Formula; Space group; Functional; Thermal pressure slope ∂Pth/∂T along a at 300 K [MPa/K]; b-axis thermal pressure coefficient at 300 K [MPa/K]; ∂Pc/∂T at constant strain at 300 K [MPa/K]
Ta6Zn7; R-3m; DFT (r2SCAN); 4.4; 4.4; 5.1
FeB-type YPt; Pnma; DFT (r2SCAN); 2.9; 3.3; 3.8
epsilon-Cu3Sn; Pmmn; DFT (r2SCAN); 7.2; 7.4; 6.4
Gd3InO6; R-3; DFT (r2SCAN); 2.9; 2.9; 2.5